| crystal | space group | system | method | remark | result |
|---|---|---|---|---|---|
| Ruddlesden-Popper Sr₂TiO₄ | No. 139 | Cl incorporated on the O sublattice, site 4e at 0 0 0.16 | DFT-HSE06 | - | ε(0/+1) − E_v 3.52 eV; E_c − ε(0/+1) 0.00 eV |
| YRh2 | Fd-3m | (110) surface, ending in half a plane of Rh over YRh | DFT-r2SCAN | - | E_vac − E_F 3.9 eV |
| Sc2S3 | P-1 | interstitial Li, in the growth that favours it most | r2SCAN with HSE06 band edges | - | E_form (E_F at midgap) -0.68 eV |
| MgCoBO₄ | No. 62 | Mg antisite on the Co site, in the growth that favours it most | r2SCAN with HSE06 band edges | further charges may be stable | energy of formation for net charge -1 with the electron chemical potential at the VBM 2.84 eV |